RbCaMnI5 (C2/c) by r2SCAN+U+rVV10 → net magnetic moment μ 0.00 μB per atom
VAlB (Cmcm) by DFT-r2SCAN → net magnetic moment μ 0.08 μB per atom